Calculated properties

| Compound | Symmetry | Theory | Hole mass (along b) [m_e] | Hole mass (at 3° from the normal to the ab plane) [m_e] | Hole mass (at 3° from a) [m_e] |
|---|---|---|---|---|---|
| LaInS3 | P21/m | r²SCAN+rVV10 | 0.50 | 1.9 | 2.7 |